Calculated properties

scalar-relativistic r2SCAN run on Rh + Ir system (two neutral atoms in free space), most stable electronic state found, E = 0 for the dissociated atoms (remark: not checked against measurements) finished: interaction energy at a separation of 0.9 Å = 408.2 eV, interaction energy at a separation of 1 Å = 244.2 eV
scalar-relativistic ωB97M-V run on Se + Ag system (two neutral atoms in free space), most stable electronic state found, E = 0 for the dissociated atoms (remark: not checked against measurements) finished: interaction energy at a separation of 1.3 Å = 43.31 eV, interaction energy at a separation of 1.4 Å = 27.06 eV, interaction energy at a separation of 1.5 Å = 16.60 eV, interaction energy at a separation of 1.6 Å = 9.780 eV, interaction energy at a separation of 1.8 Å = 2.373 eV, interaction energy at a separation of 2 Å = -0.741 eV
scalar-relativistic LDA run on F + Cd system (two neutral atoms in free space), most stable electronic state found, E = 0 for the dissociated atoms (remark: not checked against measurements) finished: interaction energy at a separation of 0.5 Å = 859.7 eV, interaction energy at a separation of 0.6 Å = 475.0 eV, interaction energy at a separation of 0.7 Å = 275.9 eV, interaction energy at a separation of 0.8 Å = 166.8 eV, interaction energy at a separation of 0.9 Å = 103.2 eV, interaction energy at a separation of 1 Å = 64.42 eV
scalar-relativistic CCSD(T) run on Cu + Hf system (two neutral atoms in free space), most stable electronic state found, E = 0 for the dissociated atoms (remark: not checked against measurements; lacks spin-orbit coupling, which matters here; less sure, as one determinant describes the pair poorly) finished: interaction energy at a separation of 1 Å = 140.5 eV, interaction energy at a separation of 1.1 Å = 85.73 eV, interaction energy at a separation of 1.2 Å = 52.56 eV, interaction energy at a separation of 2 Å = -0.068 eV
scalar-relativistic Hartree-Fock run on Te + Hg system (two neutral atoms in free space), most stable electronic state found, E = 0 for the dissociated atoms (remark: not checked against measurements) finished: interaction energy at a separation of 0.4 Å = 8916.0 eV, interaction energy at a separation of 0.45 Å = 6246.1 eV, interaction energy at a separation of 0.5 Å = 4535.9 eV, interaction energy at a separation of 0.6 Å = 2560.2 eV, interaction energy at a separation of 0.7 Å = 1492.1 eV, interaction energy at a separation of 0.8 Å = 900.2 eV
scalar-relativistic MP2 run on an isolated pair of neutral Se and La atoms, lowest electronic state found, relative to the separate atoms (remark: not checked against measurements) finished: interaction energy at a separation of 1 Å = 229.4 eV, interaction energy at a separation of 1.1 Å = 154.8 eV, interaction energy at a separation of 1.2 Å = 105.1 eV, interaction energy at a separation of 1.3 Å = 70.94 eV, interaction energy at a separation of 1.4 Å = 47.49 eV, interaction energy at a separation of 1.6 Å = 19.29 eV
scalar-relativistic r2SCAN run on an isolated pair of neutral Ge and Y atoms, lowest electronic state found, relative to the separate atoms (remark: not checked against measurements) finished: interaction energy at a separation of 0.7 Å = 605.5 eV, interaction energy at a separation of 0.8 Å = 361.7 eV, interaction energy at a separation of 0.9 Å = 228.3 eV, interaction energy at a separation of 1 Å = 148.7 eV, interaction energy at a separation of 1.1 Å = 98.11 eV, interaction energy at a separation of 1.2 Å = 64.85 eV
scalar-relativistic PBE0 run on Ni + Cd system (two neutral atoms in free space), most stable electronic state found, E = 0 for the dissociated atoms (remark: not checked against measurements) finished: interaction energy at a separation of 1.3 Å = 39.25 eV, interaction energy at a separation of 1.4 Å = 25.06 eV, interaction energy at a separation of 1.5 Å = 16.02 eV, interaction energy at a separation of 1.6 Å = 10.22 eV, interaction energy at a separation of 1.8 Å = 3.910 eV, interaction energy at a separation of 2 Å = 1.005 eV